First-principles data

an O-vacancy defect with SH added, near the a-Al2O3/a-InGaZnO4 heterointerface (depth in a-InGaZnO4 = 0.2 Å, relative to interface 1) was studied in HISS (remark: one site in one model; a lower structure may be missing; the passivant doesn't stay bonded at the defect; an unsure charge correction; not checked against measurements), where its passivation reaction energy (negative if exothermic) exchanging atoms with orthorhombic S8 and H2 molecules (Fermi level at mid-gap of amorphous InGaZnO4) equals -2.48 eV and its passivation reaction energy with H2S as source and 1/2 H2 as by-product, EF at mid-gap of amorphous InGaZnO4 (negative if exothermic) equals -1.99 eV.

the Ge dangling bond backed by Ge_2O, with added SH, in the interface region of HfO2 on a Ge(001) substrate (0.3 Å into the germanium from its lower (001) interface with HfO2 (interface 2)) was studied in HISS (remark: one site in one model; the site was built around H, so may be tight; a lower structure may be missing; a nearby site is lower; a lower state of another sort isn't counted; not checked against measurements), where its passivation reaction energy (negative if exothermic) exchanging atoms with orthorhombic S8 and H2 molecules (Fermi level at mid-gap of Ge) equals -0.16 eV and its E(products) − E(reactants) for passivation by H2S yielding 1/2 H2, with εF at germanium midgap equals 0.34 eV.